First-principles data

crystal  symmetry  functional  remark  magnetization M [μB/atom]
Fe2LaGe2  I4/mmm  r²SCAN  -  1.09
GaSr2Si  Amm2  r²SCAN  -  0.00
Y2W2O7  Cm  r2SCAN+rVV10  the magnetic order is undecided  0.00
In8Ni7Nd4  Cmmm  r²SCAN  4f moments left out  0.00